| crystal | system | method | maximum harmonic vibrational wavenumber [cm⁻¹] |
|---|---|---|---|
| aqueous [In(C4H5NO4)(H2O)4]⁺ | capped trigonal prismatic, singlet, ligand bound by 1 amine N and 2 carboxyl O; ligand, in any protonation state: iminodiacetate | B3LYP-D4/C-PCM with no outer waters | 3816 |
| [In(HO₂)₂(H₂O)₅]⁺ dissolved in water | capped octahedral, singlet, ligand bound by 2 O, protonated at O ×2; ligand, in any protonation state: peroxide | B3LYP-D4/C-PCM with no outer waters | 3820 |
| dication [Al(C₂H₄NO₂)(H₂O)₄]²⁺ in water | octahedral, singlet, ligand bound by 1 O on N and 1 carbonyl O, protonated at amide N; ligand, in any protonation state: acetohydroxamate | B3LYP-D4/C-PCM with no outer waters | 3804 |
| [Mn(HO₂)(H₂O)₅]⁺ dissolved in water | octahedral, sextet, ligand bound by 1 O, protonated at O; ligand, in any protonation state: peroxide | B3LYP-D4/C-PCM with no outer waters | 3833 |
| dication [Al(C₄H₅O₆)(H₂O)₄]²⁺ in water | octahedral, singlet, ligand bound by 1 alcohol OH and 1 carboxyl O, protonated at alcohol O, carboxyl O and coordinated alcohol O; ligand, in any protonation state: L-tartrate | B3LYP-D4/C-PCM with no outer waters | 3802 |
| aqueous [Hf(NO3)(OH)(H2O)5]²⁺ | dodecahedral, singlet, ligand bound by 2 O; ligand, in any protonation state: nitrate | B3LYP-D4/C-PCM with no outer waters | 3830 |
| aqueous [WF5(OH)] | octahedral, singlet | B3LYP-D4/C-PCM with no outer waters | 3740 |
| dication [Ga(C₇H₅O₂)(H₂O)₅]²⁺ in water | octahedral, singlet, ligand bound by 1 carboxyl O; ligand, in any protonation state: benzoate | B3LYP-D4/C-PCM with no outer waters | 3792 |
| [SbF₂(OH)₄]⁻ in aqueous solution | six-coordinate octahedral, total spin 0 | B3LYP-D4/C-PCM with no outer waters | 3770 |
| aqueous [TiO(H3PO4)(H2O)4]²⁺ | distorted octahedral, singlet, ligand bound by 1 phosphoryl O, protonated at phosphoryl O ×3; ligand, in any protonation state: phosphate | B3LYP-D4/C-PCM with no outer waters | 3813 |
| aqueous [NiF3(H2O)3]⁻ | octahedral, triplet | B3LYP-D4/C-PCM with no outer waters | 3809 |
| [Sn(C₆H₅N₃)(OH)(H₂O)₂]⁺ dissolved in water | distorted seesaw, singlet, ligand bound by 1 ring N, protonated at ring N; ligand, in any protonation state: benzotriazole | B3LYP-D4/C-PCM with no outer waters | 3818 |
| Zn(C₁₀H₁₂N₂O₈)²⁻ ion in water solution | distorted octahedral, singlet, ligand bound by 2 amine N and 4 carboxyl O; ligand, in any protonation state: ethylenediaminetetraacetate | B3LYP-D4/C-PCM with no outer waters | 3121 |
| [WO(OH)₃(H₂O)₂] in water | distorted octahedral, S = 1/2 | B3LYP-D4/C-PCM with no outer waters | 3831 |
| dication [Bi(C₂H₃O₂)(H₂O)₆]²⁺ in water | dodecahedral, singlet, ligand bound by 2 carboxyl O; ligand, in any protonation state: acetate | B3LYP-D4/C-PCM with no outer waters | 3824 |
| aqueous [Zn(C3H4N2)(OH)(H2O)3]⁺ | trigonal bipyramidal, singlet, ligand bound by 1 ring N, protonated at ring N; ligand, in any protonation state: imidazole | B3LYP-D4/C-PCM with no outer waters | 3835 |
| aqueous [Zr(C3H2O4)(OH)3(H2O)]⁻ | distorted octahedral, singlet, ligand bound by 2 carboxyl O; ligand, in any protonation state: malonate | B3LYP-D4/C-PCM with no outer waters | 3842 |
| [Ga(CH₃N₅)(OH)₂(H₂O)₃]⁺ dissolved in water | octahedral, singlet, ligand bound by 1 ring N, protonated at ring N; ligand, in any protonation state: 5-aminotetrazolate | B3LYP-D4/C-PCM with no outer waters | 3826 |
| [In(C₄H₄O₆)(H₂O)₄]⁺ dissolved in water | octahedral, singlet, ligand bound by 1 alcohol O and 1 carboxyl O, protonated at alcohol O and carboxyl O; ligand, in any protonation state: L-tartrate | B3LYP-D4/C-PCM with no outer waters | 3798 |
| dication [Co(H₂PO₄)(H₂O)₅]²⁺ in water | octahedral, singlet, ligand bound by 1 phosphoryl O, protonated at phosphoryl O ×2; ligand, in any protonation state: phosphate | B3LYP-D4/C-PCM with no outer waters | 3761 |
| [Sn(OH)(H₂O)₅]³⁺ in aqueous solution | six-coordinate octahedral, total spin 0 | B3LYP-D4/C-PCM with no outer waters | 3744 |
| MoO₃(C₂H₃NO₂)²⁻ ion in water solution | distorted trigonal bipyramidal, singlet, ligand bound by 1 O on N and 1 carbonyl O; ligand, in any protonation state: acetohydroxamate | B3LYP-D4/C-PCM with no outer waters | 3148 |
| [Ni(C₂F₃O₂)(H₂O)₅]⁺ dissolved in water | octahedral, triplet, ligand bound by 1 carboxyl O; ligand, in any protonation state: trifluoroacetate | B3LYP-D4/C-PCM with no outer waters | 3822 |
| aqueous [Ni(SO4)(OH)(H2O)4]⁻ | octahedral, triplet, ligand bound by 1 sulfuryl O; ligand, in any protonation state: sulfate | B3LYP-D4/C-PCM with no outer waters | 3830 |
| [Hf(NO₂)(OH)₃(H₂O)₂] in water | distorted octahedral, singlet, ligand bound by 1 O; ligand, in any protonation state: nitrite | B3LYP-D4/C-PCM with no outer waters | 3844 |
| [TiF(OH)₄]⁻ in aqueous solution | trig. bipyramidal, 2S + 1 = 1 | B3LYP-D4/C-PCM with no outer waters | 3807 |
| aqueous [MoOF4(H2O)]⁻ | distorted octahedral, doublet | B3LYP-D4/C-PCM with no outer waters | 3831 |
| [Si(OH)₃(H₂O)₂]⁺ dissolved in water | trig. bipyramidal, 2S + 1 = 1 | B3LYP-D4/C-PCM with no outer waters | 3820 |
| aqueous [GaF(OH)(H2O)4]⁺ | octahedral, singlet | B3LYP-D4/C-PCM with no outer waters | 3819 |
| [Fe(H₃SiO₄)₂(H₂O)₄]⁺ dissolved in water | octahedral, sextet, ligand bound by 2 O, protonated at O ×6; ligand, in any protonation state: silicate | B3LYP-D4/C-PCM with no outer waters | 3816 |
| aqueous [TiF5(OH)]²⁻ | octahedral, singlet | B3LYP-D4/C-PCM with no outer waters | 3809 |
| aqueous [Ru(C4H5O6)(H2O)4]²⁺ | octahedral, doublet, ligand bound by 1 alcohol O and 1 carboxyl O, protonated at alcohol O and carboxyl O ×2; ligand, in any protonation state: L-tartrate | B3LYP-D4/C-PCM with no outer waters | 3798 |